First-principles data

Task: estimate the r²SCAN+U result for BaCa₂VF₈ in P2/m.
Answer: stiffness coefficient c11 87.2 GPa, stiffness coefficient c12 52.3 GPa, stiffness coefficient c13 48.6 GPa, stiffness coefficient c22 127 GPa, stiffness coefficient c23 53.4 GPa and stiffness coefficient c33 142 GPa

Task: estimate the r²SCAN+U result for VO2 in P1.
Answer: stiffness coefficient c11 212 GPa, stiffness coefficient c12 103 GPa, stiffness coefficient c13 98.8 GPa, stiffness coefficient c22 308 GPa, stiffness coefficient c23 109 GPa and stiffness coefficient c33 292 GPa

Task: estimate the r²SCAN+rVV10 result for C₁₄H₁₄AgN₅O₃ in P2/c (remark: elastically unstable).
Answer: stiffness coefficient c44 -0.6 GPa, stiffness coefficient c55 3.8 GPa, stiffness coefficient c66 6.0 GPa, stiffness coefficient c15 -1.3 GPa, stiffness coefficient c25 -2.2 GPa and stiffness coefficient c35 1.7 GPa

Task: estimate the r2SCAN result for InGaO₃ in R3̄.
Answer: stiffness coefficient c15 21.6 GPa

Task: estimate the r2SCAN result for Sr₂YPd₄Sb₃ in P4̄m2.
Answer: stiffness coefficient c11 114 GPa, stiffness coefficient c12 47.5 GPa, stiffness coefficient c13 66.9 GPa, stiffness coefficient c33 111 GPa, stiffness coefficient c44 12.1 GPa and stiffness coefficient c66 34.4 GPa

Q: What does r²SCAN+U give for MnCrSb₂O₈ in Cmmm?
A: The stiffness coefficient c44 is 91.5 GPa, the stiffness coefficient c55 is 85.0 GPa and the stiffness coefficient c66 is 39.0 GPa.

Task: estimate the r2SCAN result for UVB4 in Pbam.
Answer: stiffness coefficient c11 531 GPa, stiffness coefficient c12 31.6 GPa, stiffness coefficient c13 137 GPa, stiffness coefficient c22 533 GPa, stiffness coefficient c23 140 GPa and stiffness coefficient c33 352 GPa

Task: estimate the r²SCAN+rVV10 result for C₁₂H₁₂N₂O₃S in P1̄.
Answer: stiffness coefficient c24 -0.4 GPa, stiffness coefficient c25 0.4 GPa, stiffness coefficient c26 0.6 GPa, stiffness coefficient c34 1.6 GPa, stiffness coefficient c35 2.9 GPa and stiffness coefficient c36 0.5 GPa